Simulation summary

the surface reaction Ru(CH2CHCHCH2)(CO)3(ads) + O(ads) → Ru(CO)3(ads) + CH2CHCHCH2O(ads) on Ru(0001) was studied in rev-vdW-DF2 (remark: the saddle is only one stage's, and another may be higher; a much lower path may exist; DFT didn't follow the whole path), where its r(Ru···C) of the scissile bond in the transition structure equals 2.41 Å, its carbon-oxygen distance in the activated complex (bond being formed) equals 1.96 Å, its TS imaginary mode frequency with a frozen slab (absolute value) equals 480 cm^-1, its Q_ads^TS (Bader, net) equals -1.73 e and its ZPE difference between transition state and initial state equals -0.06 eV.